DFT results

With r2SCAN+rVV10, we obtain for La3NbSb5 [P6_3/mcm] a formation energy E_f of the most favorable swap defect between two different elements of 3.03 eV.
With r2SCAN+rVV10, we obtain for BiScS3 [Pnma] (elements: metals) a formation energy E_f of the most favorable swap defect between two different elements of 1.09 eV.
With LDA, we obtain for Zn3Zr [P6_3/mmc] (elements: metals) a formation energy E_f of the most favorable swap defect between two different elements of 2.58 eV.
With r2SCAN+rVV10, we obtain for BaNi2Sb2 [C2/m] (remark: another defect is cheaper) a formation energy E_f of the most favorable swap defect between two different elements of 2.73 eV.
Calculations on CoNiY [Imma] with r2SCAN yield a formation energy E_f of the most favorable swap defect between two different elements of -0.04 eV.
With r2SCAN, we obtain for Pt2S2Sc7 [Imm2] a formation energy E_f of the most favorable swap defect between two different elements of 3.29 eV.
With r2SCAN, we obtain for Fe2NiSe4 [C2/m] a formation energy E_f of the most favorable swap defect between two different elements of 0.02 eV.
With r2SCAN, we obtain for BiSb2Te3 [P-3m1] (elements: metals) a formation energy E_f of the most favorable swap defect between two different elements of -0.34 eV.
Calculations on MnIr2Al4 [R-3m] with r2SCAN yield a formation energy E_f of the most favorable swap defect between two different elements of 1.56 eV.
With r2SCAN, we obtain for LaNbN2 [Pnma] a formation energy E_f of the most favorable swap defect between two different elements of 3.17 eV.
With HSE06, we obtain for TlSe-type thallium indium selenide a formation energy E_f of the most favorable swap defect between two different elements of 1.53 eV.
Calculations on FeSi-type RuSi [P213] (elements: metals) with r2SCAN yield a formation energy E_f of the most favorable swap defect between two different elements of 2.71 eV.
With r2SCAN, we obtain for CaNi2Si2 [I4/mmm] (elements: metals) a formation energy E_f of the most favorable swap defect between two different elements of 1.76 eV.
With r2SCAN, we obtain for AlCu2InSSe3 [P1] a formation energy E_f of the most favorable swap defect between two different elements of 0.04 eV.
With r2SCAN, we obtain for MgCd4Te5 [I-4] (elements: metals) a formation energy E_f of the most favorable swap defect between two different elements of 0.00 eV.
With r2SCAN, we obtain for Co3MnScZr [R3m] a formation energy E_f of the most favorable swap defect between two different elements of -0.03 eV.
Calculations on BiScTe3 [R3m] with r2SCAN+rVV10 yield a formation energy E_f of the most favorable swap defect between two different elements of 0.08 eV.
With r2SCAN, we obtain for AgBiS [Pnma] a formation energy E_f of the most favorable swap defect between two different elements of 1.33 eV.
Calculations on Ag2GeHgS2Se2 [P1] (elements: metals) with r2SCAN+rVV10 yield a formation energy E_f of the most favorable swap defect between two different elements of 0.16 eV.
Calculations on CaGe4NaRh4 [P4/mmm] with r2SCAN yield a formation energy E_f of the most favorable swap defect between two different elements of -0.09 eV.
Calculations on FeSiB [Cmcm] (elements: metals) with r2SCAN yield a formation energy E_f of the most favorable swap defect between two different elements of 0.79 eV.
Calculations on Pt2Ga [Pmma] with r2SCAN yield a formation energy E_f of the most favorable swap defect between two different elements of 0.81 eV.
Calculations on CCa2Ni6Si [R-3m] with r2SCAN yield a formation energy E_f of the most favorable swap defect between two different elements of 1.47 eV.
Calculations on Ni13Pd2 [P-1] with r2SCAN yield a formation energy E_f of the most favorable swap defect between two different elements of 0.01 eV.
With r2SCAN, we obtain for CoIrTa [P6_3/mmc] a formation energy E_f of the most favorable swap defect between two different elements of 0.65 eV.
Calculations on Al2Te3 [Cc] with r2SCAN+rVV10 (remark: another defect is cheaper) yield a formation energy E_f of the most favorable swap defect between two different elements of 4.21 eV.
With r2SCAN, we obtain for Ge2PtSr [Immm] a formation energy E_f of the most favorable swap defect between two different elements of 1.07 eV.
With r2SCAN, we obtain for Ba2PtTe [Fm-3m] (elements: metals) a formation energy E_f of the most favorable swap defect between two different elements of -0.32 eV.
Calculations on Fe11Co5 [P4/mmm] with r2SCAN yield a formation energy E_f of the most favorable swap defect between two different elements of -0.05 eV.
Calculations on chalcopyrite silver gallium ditelluride with r2SCAN+rVV10 yield a formation energy E_f of the most favorable swap defect between two different elements of 1.13 eV.
Calculations on AlGa3Mn3Ni9 [P4/mmm] with r2SCAN yield a formation energy E_f of the most favorable swap defect between two different elements of -0.03 eV.
Calculations on Sn5Te6 [C2/m] (elements: metals) with r2SCAN+rVV10 yield a formation energy E_f of the most favorable swap defect between two different elements of 1.35 eV.